Simulation summary

* Zn$_{4}$S$_{3}$Se (P3m1), +2% uniaxial strain along [0001]: DFT-PBE mean electron mass 0.16 electron masses
* BaCu$_{2}$O$_{2}$ (barium copper oxide) (I4$_{1}$/amd): DFT-PBE (remark: without LO-TO splitting) top optical phonon 580 cm⁻¹
* TmNiB$_{4}$ (thulium nickel boride) (Pbam): DFT-PBE energy of formation -0.56 eV per atom
* Hg$_{2}$CrO$_{4}$ (mercury chromium oxide), freestanding sheet: DFT-PBE electron affinity 5.73 eV
* TaNb$_{5}$N$_{6}$ (tantalum niobium nitride) (C2/m), +1% biaxial strain in the (001) plane: DFT-PBEsol volume 10.7 Å³ per atom
* MgMn$_{2}$Se$_{3}$ (magnesium manganese selenide) (Cmcm): PET-OMat-S (machine-learned potential) (remark: without LO-TO splitting) top optical phonon 320 cm⁻¹
* AlB$_{3}$N$_{4}$ (Pmm2), at 1.5 GPa: GW (G₀W₀@PBE) theoretical band gap 3.88 eV
* BaAl$_{2}$HfO$_{6}$ (barium aluminum hafnium oxide) (Imm2): HSE06@PBE theoretical smallest direct gap 5.700 eV
* MgZn$_{4}$O$_{5}$ (magnesium zinc oxide) (I$\bar{4}$m2), -4.5% biaxial strain in the (100) plane, other dimensions held: SevenNet-0 (machine-learned potential) energy relative to the unstrained cell 48.30 meV/atom, mean in-plane stress, positive in tension -15.02 GPa
* tungstenite (WS$_{2}$) (P6$_{3}$/mmc): rev-vdW-DF2 elastic constant C33 52.42 GPa, elastic constant C44 17.51 GPa, Poisson's ratio (Hill average) 0.206
* TaSnSe$_{4}$ (tantalum tin selenide), freestanding sheet: DFT-r2SCAN density of states within about 0.2 eV of the Fermi level 0.243 states/eV per atom
* HfZrSe$_{3}$Te (P3m1): rev-vdW-DF2 volume 26.3 Å³ per atom
* Ti$_{3}$N$_{2}$O$_{3}$ (Cmc2$_{1}$), +2.4% biaxial strain in the (001) plane, other dimensions held: AM05 mean electron mass 1.68 electron masses
* Sn$_{4}$PbSTe$_{4}$ (R3m): PBEsol0 theoretical smallest direct gap 0.872 eV
* alpha-cristobalite GeO2 (P41212), +2.4% biaxial strain in the (001) plane: DFT-PBEsol strain normal to the (001) plane -0.936 %
* Nb$_{2}$CIn MAX phase: DFT-PBEsol lowest optical phonon at the zone centre (negative if imaginary) 68.22 cm⁻¹